Computed values

B on the Si site of a Si dangling bond with back bonds to two C and one N, near the interface of nitrided SiO₂ on (112̄0) 4H-SiC, 4H-SiC side, 0.7 Å from interface no. 2
functional: HISS
remark: one site in one model; one charge is only metastable; the same calculation in HSE06 missed its lab check
trap energy ET − EV for the +1/0 transition, with EV of 4H-SiC: -0.48 eV
trap energy ET − EV for the 0/-1 transition, with EV of 4H-SiC: 3.83 eV
trap energy ET − EV for the -1/-2 transition, with EV of 4H-SiC: 4.33 eV